First-principles data

adlayer of acac on Ru/Si-terminated CsCl-type RuSi(110), 0.97 nm² cell, acac: acetylacetonate | RPBE//rev-vdW-DF2 (remark: not checked against measurements) | coverage-dependent average formation energy per adsorbate, θ = 1.0 nm⁻², relative to CH4, H2O and H2 in the gas phase 6.76 eV | coverage-dependent average formation energy per adsorbate, θ = 2.1 nm⁻², relative to CH4, H2O and H2 in the gas phase 7.00 eV | coverage-dependent average formation energy per adsorbate, θ = 3.1 nm⁻², relative to CH4, H2O and H2 in the gas phase 7.29 eV | coverage-dependent average formation energy per adsorbate, θ = 4.1 nm⁻², relative to CH4, H2O and H2 in the gas phase 7.33 eV | coverage-dependent average formation energy per adsorbate, θ = 5.1 nm⁻², relative to CH4, H2O and H2 in the gas phase 7.80 eV
an adlayer of atomic B on Ir(111), 1.03 nm² cell | optB88-vdW//rev-vdW-DF2 (remark: the surface itself rearranges) | adlayer formation energy per adsorbate at 13.6/nm², with gaseous BH3 and H2 as reference states -1.08 eV | adlayer formation energy per adsorbate at 15.5/nm², with gaseous BH3 and H2 as reference states -1.08 eV | adlayer formation energy per adsorbate at 17.4/nm², with gaseous BH3 and H2 as reference states -1.06 eV | adlayer formation energy per adsorbate at 21.3/nm², with gaseous BH3 and H2 as reference states -1.04 eV
adsorbed CH3C layer on N-terminated ε-phase TaN(10-11), slab area 1.12 × 10⁻¹⁴ cm² per cell | RPBE//rev-vdW-DF2 (remark: not checked against measurements; the surface itself rearranges; lies above a mixture of thinner and denser layers in rev-vdW-DF2) | adlayer formation energy per adsorbate at 8.0/nm², with gaseous CH4 and H2 as reference states 2.87 eV
adlayer of dmpd on Ru(10-15), 1.69 nm² cell, dmpd: 2,4-dimethylpentadienyl | optB88-vdW//rev-vdW-DF2 (remark: not checked against measurements) | adlayer formation energy per adsorbate at 0.6/nm², with gaseous CH4 and H2 as reference states 3.24 eV | adlayer formation energy per adsorbate at 1.2/nm², with gaseous CH4 and H2 as reference states 3.40 eV | adlayer formation energy per adsorbate at 1.8/nm², with gaseous CH4 and H2 as reference states 3.77 eV | adlayer formation energy per adsorbate at 2.4/nm², with gaseous CH4 and H2 as reference states 4.18 eV
layer of adsorbed CH3CH(CH3)O on Si-terminated C49 TiSi2(021) (lattice parameters a < c < b), slab area 1.36 × 10⁻¹⁴ cm² per cell | RPBE//rev-vdW-DF2 (remark: not checked against measurements) | coverage-dependent average formation energy per adsorbate, θ = 0.7 nm⁻², relative to CH4, H2O and H2 in the gas phase 1.82 eV | coverage-dependent average formation energy per adsorbate, θ = 1.5 nm⁻², relative to CH4, H2O and H2 in the gas phase 1.85 eV | coverage-dependent average formation energy per adsorbate, θ = 2.2 nm⁻², relative to CH4, H2O and H2 in the gas phase 1.93 eV | coverage-dependent average formation energy per adsorbate, θ = 2.9 nm⁻², relative to CH4, H2O and H2 in the gas phase 2.16 eV | coverage-dependent average formation energy per adsorbate, θ = 3.7 nm⁻², relative to CH4, H2O and H2 in the gas phase 2.23 eV | coverage-dependent average formation energy per adsorbate, θ = 4.4 nm⁻², relative to CH4, H2O and H2 in the gas phase 2.37 eV
adlayer of EtCp on Al/Co-terminated CoAl(110), slab area 0.91 × 10⁻¹⁴ cm² per cell | r2SCAN+rVV10//rev-vdW-DF2 (remark: not checked against measurements; lies above a mixture of thinner and denser layers in rev-vdW-DF2; the slab's lower magnetic state isn't used) | adlayer formation energy per adsorbate at 3.3/nm², with gaseous CH4 and H2 as reference states 6.75 eV
atomic Br adlayer on N/Ti-terminated TiN(100), slab area 1.07 × 10⁻¹⁴ cm² per cell | RPBE//rev-vdW-DF2 (remark: not checked against measurements) | mean energy of formation per adsorbate from Br2(g) at 7.5 per nm² -1.29 eV | mean energy of formation per adsorbate from Br2(g) at 8.4 per nm² -1.15 eV | mean energy of formation per adsorbate from Br2(g) at 9.3 per nm² -0.93 eV | mean energy of formation per adsorbate from Br2(g) at 11.2 per nm² -0.59 eV
N(CH3)2 on Mo(111), slab area 1.2 × 10⁻¹⁴ cm² per cell | RPBE//rev-vdW-DF2 | coverage-dependent average formation energy per adsorbate, θ = 0.8 nm⁻², relative to CH4, NH3 and H2 in the gas phase 1.78 eV | coverage-dependent average formation energy per adsorbate, θ = 1.7 nm⁻², relative to CH4, NH3 and H2 in the gas phase 1.80 eV | coverage-dependent average formation energy per adsorbate, θ = 2.5 nm⁻², relative to CH4, NH3 and H2 in the gas phase 1.82 eV | coverage-dependent average formation energy per adsorbate, θ = 3.3 nm⁻², relative to CH4, NH3 and H2 in the gas phase 1.94 eV | coverage-dependent average formation energy per adsorbate, θ = 4.2 nm⁻², relative to CH4, NH3 and H2 in the gas phase 2.04 eV | coverage-dependent average formation energy per adsorbate, θ = 5.0 nm⁻², relative to CH4, NH3 and H2 in the gas phase 2.25 eV